Calculated properties

Within DFT-PBEsol, ScCuSe2 in P-421m is found to have a frequency of the lowest Γ-point optical mode (negative values denote imaginary frequencies) of 75.81 cm^-1.
MoAsP in C2/m was studied in PET-OMAD-S (machine-learned potential) (remark: without LO-TO splitting), where its maximum zone-center phonon frequency (no LO-TO splitting) equals 375 cm^-1.
Within r²SCAN+D4, Al2S2BrI in Pmm2, No. 25 (remark: without LO-TO splitting) is found to have a maximum zone-center phonon frequency (no LO-TO splitting) of 406 cm^-1.
Rb4SSe in P4/mmm, No. 123 (-1% equibiaxial strain in (001)) was studied in HSE03+SOC, where its computed smallest direct gap equals 2.521 eV, its E_strain equals 0.816 meV atom⁻¹ and its average in-plane normal stress (+ tensile, − compressive) equals -0.318 GPa.
Within SOGGA, Y2O2ClBr in P4mm is found to have a harmonic mean of the directional hole effective masses of 0.802 m_e, a Hill shear modulus of 29.07 GPa, a Young's modulus E in the Hill approximation of 71.36 GPa, a second-order elastic constant C11 of 164.9 GPa and a second-order elastic constant C12 of 47.81 GPa.
B1 ZnO (shear strain of +5.4% between the [110] and [001] directions) was studied in DFT-PBEsol, where its E_strain equals 7.488 meV atom⁻¹ and its τ_shear equals 4.570 GPa.
Within PBEsol+DMFT, Ti3Cu4 in I4/mmm, No. 139 (under uniaxial strain of +0.5% in the [001] direction) is found to have a largest persistent d-electron local moment in the paramagnet of 0.373 μB, a largest equal-time local magnetic moment of any d shell of 1.698 μB and a quasi-particle mass in units of the bare band mass of 1.325.
KCsLiVTe4 in I-4 was studied in DFT-HSE06 (remark: doubtful), where its harmonic mean of the directional hole effective masses equals 1.843 m_e.
Within DFT (LDA), ScPdGaAl4 in P4/mmm, No. 123 is found to have a DOS near EF (about ±0.2 eV) of 0.310 states/eV per atom.
Within DFT-r2SCAN, AgInSO5 in C2/c is found to have a low-frequency dielectric constant of 12.1.
Within DFT-PBEsol, Zr2PdCu3Al2 in P3m1 is found to have a bulk resistivity at room temperature of 30.1 uOhm cm.
Within DFT-r2SCAN, ScNi4Au in F-43m, No. 216 (under uniaxial strain of +2.4% in the [111] direction) (remark: without LO-TO splitting) is found to have a maximum zone-center phonon frequency (no LO-TO splitting) of 354 cm^-1.
Within revTPSS, TaMoS3Se in P3m1, No. 156 is found to have a DOS near EF (about ±0.2 eV) of 0.422 states/eV per atom.
Ni2GeO4 in Fd-3m, No. 227 (P = 8 GPa) was studied in PET-OMat-S (machine-learned potential), where its frequency of the lowest Γ-point optical mode (negative values denote imaginary frequencies) equals 157.7 cm^-1.
BaTiP2O8 in P-3m1 was studied in DFT-PBEsol, where its compression modulus equals 78 GPa.
CaAgAsO4 in Cmcm, No. 63 was studied in vdW-DF-cx, where its ΔHf equals -1.76 eV atom⁻¹.
Within MACE-MPA-0 (machine-learned potential), Mg6RuIn2 in P-62m, No. 189 is found to have an atomic volume of 21.2 Å³/atom.
Within PET-MAD-S 1.6 (machine-learned potential), CaIn4BiSb in Cm, No. 8 (remark: doubtful: it relaxed to a cell whose proportions differ from the given one's by over 8%) is found to have an atomic volume of 28.2 Å³/atom.
Li2ReBr5Cl in P1, No. 1 was studied in rVV10 (remark: not the ground state), where its atomic volume equals 24.9 Å³/atom.
Within G0W0+BSE, Y2Ge2O7 in C2/m, No. 12 (+2% equibiaxial strain in (001)) is found to have a n at 589 nm including e–h interaction of 1.876. In the lab, unstrained Y2Ge2O7 (P41212) shows a refractive index of 1.84.
Within DFT-PBEsol, NaLiSn2I6 in R3 is found to have an elastic Debye temperature θD of 114.0 K.
Li6YLuAs4 in C2/m, No. 12 (+2% equibiaxial strain in (100)) was studied in DFT-PBEsol, where its E_strain equals 5.946 meV atom⁻¹ and its average in-plane normal stress (+ tensile, − compressive) equals 2.756 GPa.
Within DFT-PBEsol, CoNi3 in I4/mmm is found to have a DOS near EF (about ±0.2 eV) of 1.277 states/eV per atom, a Fermi-surface average of vF of 2.585 10⁵ m/s, a spin polarization near EF of -74.27 %, a Hill shear modulus of 118.0 GPa, a Young's modulus E in the Hill approximation of 302.9 GPa and a second-order elastic constant C11 of 327.6 GPa.
Within r²SCAN+SOC, La5LiS8 in I-4 is found to have an atomic volume of 23.7 Å³/atom.